Simulation summary

r²SCAN predicts that Sn_Ga in Cu2GaAlO4 (P-3m1) (on 1 of 4 sublattice sites) has an energy of substitution of 3.42 eV.

HSE gives the (0001) facet of La3Co3Sb (P6_3/m) (film 8.5 angstroms in thickness) (remark: doubtful: it includes the strain energy of another functional's geometry) an E_surf of 1.37 J m-2.